{"compound": "Au monomer at a close-packed step on W(110)", "method": "r²SCAN+rVV10", "remark": "the slab's magnetism may be an artefact", "ΔE(terrace → step foot) [eV]": -0.356}
{"compound": "otherwise H-covered Ge(001)-2×1", "system": "reaction I* + H* → HI(g) (recombinative desorption) at the two atoms of one dimer (Ge-I and Ge-H), 2.56 nm² cell", "method": "rev-vdW-DF2//r²SCAN+rVV10", "remark": "r2SCAN+rVV10 missed its lab check on barriers; no saddle was found", "E_act [eV]": 2.02}
{"compound": "wurtzite AlN with Be on 25% of the cation sites and Ti on 25% of the cation sites", "system": "stress-free, one quasi-random Al24Be12Ti12N48 cell, uniform polarization reversal through the layered hexagonal structure", "method": "r²SCAN+rVV10", "average anion displacement during polarization switching, measured against the cations [Å]": 1.026, "effective anion charge averaged over the switching path [e]": -2.96}
{"compound": "TiAlN2", "space_group": "I41/amd, #141", "system": "Br at a vacancy trap on the Ti sublattice", "method": "RPBE on rescaled r²SCAN geometries", "remark": "not checked against measurements; the small cell strains the interstitial, raising its energy; the lone vacancy reconstructs, with one Al atom moved from its own site to a site of Ti", "log10 of the vacancy concentration per host atom required to trap 50% of the Br at 100 °C": -26.2, "log10 of the vacancy concentration per host atom required to trap 50% of the Br at 400 °C": -14.4, "log10 of the vacancy concentration per host atom required to trap 50% of the Br at 800 °C": -9.0}